DFT results

sublimation Zr2(C12H22N2Si2)2(NMe2)4(s) → Zr2(C12H22N2Si2)2(NMe2)4(g), molecular crystal, space group C2/c, 2 formula units per primitive cell; PBE0-D4//rev-vdW-DF2 (remark: the same calculation in rev-vdW-DF2 missed its lab check on differences between like compounds); static sublimation energy without vibrational contributions 171.0 kJ/mol; ΔH_sub(298 K) estimated as ΔE_static − 2RT 166.1 kJ/mol; static sublimation energy (D4 dispersion term only) 208.5 kJ/mol
solid Fe(C5H4Cl)2 (C5H4Cl has SMILES Clc1cc[cH-]c1), molecular crystal, space group C2/c, 2 formula units per primitive cell; r2SCAN+rVV10//rev-vdW-DF2 (remark: the same calculation in rev-vdW-DF2 missed its lab check on differences between like compounds); static sublimation energy without vibrational contributions 105.2 kJ/mol; molar sublimation enthalpy Δ_subH_m(298 K) 99.7 kJ/mol
solid B3S3Br3 (SMILES BrB1SB(Br)SB(Br)S1), molecular crystal, space group P21/c, 4 formula units per primitive cell; r2SCAN+rVV10//rev-vdW-DF2 (remark: the same calculation in rev-vdW-DF2 missed its lab check on differences between like compounds); static sublimation energy without vibrational contributions 89.1 kJ/mol; molar sublimation enthalpy Δ_subH_m(298 K) 84.5 kJ/mol
solid Y(C17H29)2(BH4) (C17H29 has SMILES CC(C)(C)c1cc(C(C)(C)C)[c-](C(C)(C)C)c1), molecular crystal, space group C2/c, 2 formula units per primitive cell, hypothetical packing copied from the Tm analogue; r2SCAN-D4//rev-vdW-DF2 (remark: the same calculation in rev-vdW-DF2 missed its lab check on differences between like compounds); static sublimation energy without vibrational contributions 135.1 kJ/mol; ΔH_sub(298 K) estimated as ΔE_static − 2RT 130.1 kJ/mol; static sublimation energy (D4 dispersion term only) 104.7 kJ/mol
solid Ir(thd)3, molecular crystal, space group C2/c, 4 formula units per primitive cell, hypothetical packing copied from the Sc analogue, an ordered model of a disordered crystal; r2SCAN+rVV10//rev-vdW-DF2 (remark: the same calculation in rev-vdW-DF2 missed its lab check on differences between like compounds); static sublimation energy without vibrational contributions 147.5 kJ/mol; ΔH_sub(298 K) estimated as ΔE_static − 2RT 142.5 kJ/mol
solid C12H24B2O4 (SMILES CC1(C)OB(B2OC(C)(C)C(C)(C)O2)OC1(C)C), molecular crystal, space group P21/c, 2 formula units per primitive cell, an ordered model of a disordered crystal; r2SCAN+rVV10//rev-vdW-DF2 (remark: the same calculation in rev-vdW-DF2 missed its lab check on differences between like compounds); static sublimation energy without vibrational contributions 113.6 kJ/mol; molar sublimation enthalpy Δ_subH_m(298 K) 109.5 kJ/mol
solid CaMg(hmds)4, molecular crystal, space group P-1, 2 formula units per primitive cell, an ordered model of a disordered crystal; r2SCAN-D4//rev-vdW-DF2 (remark: the same calculation in rev-vdW-DF2 missed its lab check on differences between like compounds); static sublimation energy without vibrational contributions 150.9 kJ/mol; ΔH_sub(298 K) estimated as ΔE_static − 2RT 146.0 kJ/mol; static sublimation energy (D4 dispersion term only) 116.1 kJ/mol
solid Lu(phen)(acac)3, molecular crystal, space group P21/c, 4 formula units per primitive cell, hypothetical packing copied from the Er analogue; PBE0-D4//rev-vdW-DF2 (remark: the same calculation in rev-vdW-DF2 missed its lab check on differences between like compounds); static sublimation energy without vibrational contributions 179.8 kJ/mol; ΔH_sub(298 K) estimated as ΔE_static − 2RT 174.9 kJ/mol; static sublimation energy (D4 dispersion term only) 172.6 kJ/mol
sublimation Ga2(C6H15OSi)4H2(s) → Ga2(C6H15OSi)4H2(g) (C6H15OSi has SMILES CC(C)(C)[Si](C)(C)[O-]), molecular crystal, space group Pbcn, 4 formula units per primitive cell, hypothetical packing copied from the Al analogue; rev-vdW-DF2 (remark: this method missed its lab check on differences between like compounds; this functional's sublimation energies depend on the pseudopotentials); static sublimation energy without vibrational contributions 158.8 kJ/mol; ΔH_sub(298 K) estimated as ΔE_static − 2RT 153.9 kJ/mol; static sublimation energy without molecular relaxation 170.1 kJ/mol; negative of the intramolecular strain energy in the crystal -11.2 kJ/mol
sublimation 1/2 Co2(C8H17N2)4(s) → CoC16H34N4(g) (C8H17N2 has SMILES CC[N-]C(C)=NC(C)(C)C), molecular crystal, space group P21/c, 4 formula units per primitive cell; r2SCAN+rVV10//rev-vdW-DF2 (remark: the same calculation in rev-vdW-DF2 missed its lab check on differences between like compounds); static sublimation energy without vibrational contributions 141.2 kJ/mol; ΔH_sub(298 K) estimated as ΔE_static − 2RT 136.2 kJ/mol
sublimation Mg2(tBu)4(s) → Mg2(tBu)4(g), molecular crystal, space group P21/c, 4 formula units per primitive cell; PBE0-D4//rev-vdW-DF2 (remark: the same calculation in rev-vdW-DF2 missed its lab check on differences between like compounds); static sublimation energy without vibrational contributions 98.9 kJ/mol; ΔH_sub(298 K) estimated as ΔE_static − 2RT 93.9 kJ/mol; static sublimation energy (D4 dispersion term only) 112.7 kJ/mol
solid Nd(C2H12B2N)3(thf) (C2H12B2N has SMILES [BH3-][N+]([BH3-])(C)C), molecular crystal, space group Pca21, 8 formula units per primitive cell, an ordered model of a disordered crystal; r2SCAN-D4//rev-vdW-DF2 (remark: the same calculation in rev-vdW-DF2 missed its lab check on differences between like compounds); static sublimation energy without vibrational contributions 115.9 kJ/mol; ΔH_sub(298 K) estimated as ΔE_static − 2RT 111.0 kJ/mol; static sublimation energy (D4 dispersion term only) 79.2 kJ/mol
solid Hf(C12H28N2Si2)2 (C12H28N2Si2 has SMILES C[Si](C)(C)[N-]C1CCCCC1[N-][Si](C)(C)C), molecular crystal, space group P31, 3 formula units per primitive cell, hypothetical packing copied from the Zr analogue; rev-vdW-DF2 (remark: this method missed its lab check on differences between like compounds; this functional's sublimation energies depend on the pseudopotentials); static sublimation energy without vibrational contributions 147.0 kJ/mol; ΔH_sub(298 K) estimated as ΔE_static − 2RT 142.1 kJ/mol; static sublimation energy without molecular relaxation 150.5 kJ/mol; negative of the intramolecular strain energy in the crystal -3.5 kJ/mol
solid Fe(C10H16NO)(C5H5) (C10H16NO has SMILES CC([c-]1ccc(CO)c1)N(C)C), molecular crystal, space group P212121, 4 formula units per primitive cell; PBE0-D4//rev-vdW-DF2 (remark: the same calculation in rev-vdW-DF2 missed its lab check on differences between like compounds); static sublimation energy without vibrational contributions 123.2 kJ/mol; ΔH_sub(298 K) estimated as ΔE_static − 2RT 118.2 kJ/mol; static sublimation energy (D4 dispersion term only) 109.0 kJ/mol
solid Sr(C12H26O6)(hfac)2 (C12H26O6 has SMILES COCCOCCOCCOCCOCCOC), molecular crystal, space group C2/c, 4 formula units per primitive cell, hypothetical packing copied from the Ba analogue; rev-vdW-DF2 (remark: this method missed its lab check on differences between like compounds; this functional's sublimation energies depend on the pseudopotentials); static sublimation energy without vibrational contributions 150.5 kJ/mol; ΔH_sub(298 K) estimated as ΔE_static − 2RT 145.5 kJ/mol; static sublimation energy without molecular relaxation 165.5 kJ/mol; negative of the intramolecular strain energy in the crystal -15.0 kJ/mol
solid Zn(C11H11N2)2 (C11H11N2 has SMILES Cc1cc(C)c(-c2ccccn2)[n-]1), molecular crystal, space group P-1, 4 formula units per primitive cell; r2SCAN-D4//rev-vdW-DF2 (remark: the same calculation in rev-vdW-DF2 missed its lab check on differences between like compounds); static sublimation energy without vibrational contributions 149.1 kJ/mol; ΔH_sub(298 K) estimated as ΔE_static − 2RT 144.1 kJ/mol; static sublimation energy (D4 dispersion term only) 97.2 kJ/mol
solid Nb2Sr(dmae)2(C2H6O)2(OEt)10 (C2H6O has SMILES CCO), molecular crystal, space group Pbcn, 4 formula units per primitive cell, an ordered model of a disordered crystal; rev-vdW-DF2 (remark: this method missed its lab check on differences between like compounds; this functional's sublimation energies depend on the pseudopotentials); static sublimation energy without vibrational contributions 188.6 kJ/mol; ΔH_sub(298 K) estimated as ΔE_static − 2RT 183.6 kJ/mol; static sublimation energy without molecular relaxation 216.1 kJ/mol; negative of the intramolecular strain energy in the crystal -27.5 kJ/mol
sublimation 1/2 Sr2(C9H19N4)4(s) → SrC18H38N8(g) (C9H19N4 has SMILES CC(=CC(C)=NN(C)C)[N-]N(C)C), molecular crystal, space group P21/c, 2 formula units per primitive cell; r2SCAN+rVV10//rev-vdW-DF2 (remark: the same calculation in rev-vdW-DF2 missed its lab check on differences between like compounds); static sublimation energy without vibrational contributions 176.7 kJ/mol; ΔH_sub(298 K) estimated as ΔE_static − 2RT 171.7 kJ/mol
sublimation Os2(C5H4Me)2(CO)4(s) → Os2(C5H4Me)2(CO)4(g), molecular crystal, space group P21/c, 2 formula units per primitive cell, hypothetical packing copied from the Ru analogue; r2SCAN+rVV10//rev-vdW-DF2 (remark: the same calculation in rev-vdW-DF2 missed its lab check on differences between like compounds); static sublimation energy without vibrational contributions 152.6 kJ/mol; molar sublimation enthalpy Δ_subH_m(298 K) 147.6 kJ/mol
solid W(iPr-amd)(C5Me5)(C3H9NSi) (C3H9NSi has SMILES C[Si](C)(C)[N-2]), molecular crystal, space group P21/c, 8 formula units per primitive cell; r2SCAN+rVV10//rev-vdW-DF2 (remark: the same calculation in rev-vdW-DF2 missed its lab check on differences between like compounds); static sublimation energy without vibrational contributions 143.6 kJ/mol; ΔH_sub(298 K) estimated as ΔE_static − 2RT 138.7 kJ/mol